* ordered Hg0.375Zn0.625S0.75Se0.25 (P3m1, trigonal): M08-HX computed smallest direct gap 3.126 eV
* Mg3Pb3SSe5 (P3m1, trigonal), sheared by +4.5% between the [0001] and [1-100] axes: PBEsol computed E_gap 0.37 eV
* manganese tetraboride (MnB4) (Immm, orthorhombic): PBEsol+DMFT largest long-lived d-shell local moment in the paramagnetic state 0.442 Bohr magnetons, maximum short-time (τ = 0) d-shell moment 1.796 Bohr magnetons, quasiparticle mass renormalization 1.972
* AgCu4Ga2LiS8 (Amm2, orthorhombic): r2SCAN volume per atom 18.9 Å³/atom
* Mo2N4NbZr (P-3m1, trigonal): MACE-MPA-0 (machine-learned potential) wavenumber of the lowest-lying optical phonon at the Brillouin zone centre (negative if imaginary) -59.26 1/cm
* GaGe2LiRh4 (P4/mmm, tetragonal): SCAN average DOS within approximately ±0.2 eV of the Fermi level 0.406 states/eV per atom
* Cu2In3Au2 (C2/m): optB88-vdW (remark: doubtful: it includes the strain energy of another functional's geometry) enthalpy of formation 0.03 eV/atom
* Mn2Co4SiGe (P4/mmm): WC net spin moment 1.25 Bohr magnetons per atom
* Ta5Ti3 (P4/mmm, tetragonal): r2SCAN ρ 12.30 g/cc, average nearest-neighbor distance ⟨dNN⟩ 2.828 Å, a-axis length 3.313 Å, lattice constant c 12.90 Å, average distance from the Ti site to its 8 nearest neighbors 2.855 Å
* AsCd4In2N8P (Pm, monoclinic): r2SCAN volume per atom 13.9 Å³/atom
* MnGa2Al6 (P-62m), +1% uniaxial strain along [0001]: LDA computed E_gap 0.00 eV
* BiS3ScSe2Sn2 (Cm, monoclinic), +3.6% biaxial strain parallel to (001): HSE06 distance from Sc to its farthest first-shell neighbor 2.977 Å
* FeInRuTa (F-43m, cubic): HSE12s isotropic Poisson ratio (VRH) 0.246, vL (polycrystal) 5.721 km/s, transverse acoustic velocity vT in polycrystalline form 3.321 km/s, Debye temperature ΘD from the average sound velocity 444.9 K
* Pd2Si (P-62m), -1% biaxial strain in the (10-10) plane: r²SCAN+rVV10 average DOS within approximately ±0.2 eV of the Fermi level 0.194 states/eV per atom, total energy per atom referenced to zero strain 1.539 meV per atom, average in-plane normal stress (+ tensile, − compressive) -1.876 GPa
* Mn2PtPdNi2 (P4/mmm): PET-OMat-S (machine-learned potential) elastic tensor component C44 90.87 GPa, isotropic Poisson ratio (VRH) 0.342, vL (polycrystal) 4.775 km/s, transverse acoustic velocity vT in polycrystalline form 2.341 km/s, Debye temperature ΘD from the average sound velocity 329.0 K
* CMgTi2 (R-3m, rhombohedral): SCAN average DOS within approximately ±0.2 eV of the Fermi level 0.525 states/eV per atom, average band velocity magnitude at EF 2.898 10⁵ m/s
* Bi2SSe2 (R3m, rhombohedral): SevenNet-l3i5+D3(BJ) (machine-learned potential) enthalpy of formation -0.42 eV/atom
* Ag6GaHg (P4/mmm, tetragonal): PET-MAD-S 1.6 (machine-learned potential) enthalpy of formation 0.02 eV/atom
* HgLi2S2Se2Si (Aem2, orthorhombic): PBEsol orientationally averaged effective hole mass (harmonic average) 1.175 m_e, total energy with respect to the Fmm2-ordered phase 1.977 meV per atom
* CoPtPd5 (R3m): MACE-MPA-0 (machine-learned potential) wavenumber of the lowest-lying optical phonon at the Brillouin zone centre (negative if imaginary) 37.14 1/cm
* BiLa4Mg4O2P3 (Amm2, orthorhombic): optPBE-vdW volume per atom 20.9 Å³/atom
* Hg4AgCuAl2 (R-3m): PET-OMat-S (machine-learned potential) elastic tensor component C11 80.07 GPa, elastic tensor component C12 66.81 GPa, elastic tensor component C13 49.37 GPa, elastic tensor component C33 55.06 GPa, elastic tensor component C44 -1.96 GPa
* Nb7Ta2 (C2/m, monoclinic), at 6 GPa: r²SCAN+rVV10 volume per atom 17.3 Å³/atom
* Ag2F6Tc (P-3m1, trigonal): PET-MAD-S 1.6 (machine-learned potential) Hill shear modulus 5.64 GPa, E_Hill 16.41 GPa, elastic tensor component C11 88.19 GPa, elastic tensor component C12 58.15 GPa, elastic tensor component C13 46.40 GPa, elastic tensor component C33 68.61 GPa
* SnGeSeTe (Pm), -1.5% biaxial strain in the (001) plane: rev-vdW-DF2 total energy per atom referenced to zero strain 2.942 meV per atom, average in-plane normal stress (+ tensile, − compressive) -0.997 GPa
* Al4Co5NiTi2 (I4/mmm, tetragonal): HSE06 volume per atom 11.8 Å³/atom
* Ir5Ni (P4/mmm, tetragonal): PBEsol volume per atom 13.5 Å³/atom
* famatinite-type In0.75Ga0.25As (I-42m, tetragonal), +3% uniaxial deformation along [001]: BEEF-vdW volume per atom 28.9 Å³/atom
* Au6BiIn5 (R32, rhombohedral): r²SCAN+SOC average DOS within approximately ±0.4 eV of the Fermi level 0.356 states/eV per atom
* CHf2Pb2 (R-3m, rhombohedral): HSE06 enthalpy of formation -0.49 eV/atom
* BeHg3Te4 (P-4m2, tetragonal): SevenNet-0 (machine-learned potential) wavenumber of the lowest-lying optical phonon at the Brillouin zone centre (negative if imaginary) 14.42 1/cm
* AgAuInNi (P3m1, trigonal): HISS+SOC average DOS within approximately ±0.2 eV of the Fermi level 0.323 states/eV per atom, average band velocity magnitude at EF 8.042 10⁵ m/s